{"compound": "monoclinic S2 Se4 Sn2 Ti1", "space_group": "Cm, #8", "system": "I atom occupying a Se lattice site (I_{Se}) (site 1 of 4), 1 in 12", "method": "PET-OMat-S+D3(BJ) (machine-learned potential)", "substitution energy [eV]": -0.44}
{"compound": "SrNiZnGe2", "space_group": "F222", "method": "DFT-HSE06", "theoretical VBM–CBM gap [eV]": 0.00}
{"compound": "Cs2Li3Br5", "space_group": "C2/m", "system": "(010) surface, 6.5 Å film", "method": "SOGGA", "VBM depth below vacuum [eV]": 5.54}
{"compound": "triclinic Ca1 Ge1 O5 Zr1", "space_group": "P-1, #2", "system": "Ti atom occupying a Zr lattice site (Ti_{Zr}) (site 2 of 2), 1 in 4", "method": "evGW0@PBEsol", "theoretical maximum gap around the Fermi energy [eV]": 6.361, "theoretical HOMO-LUMO gap [eV]": 6.361}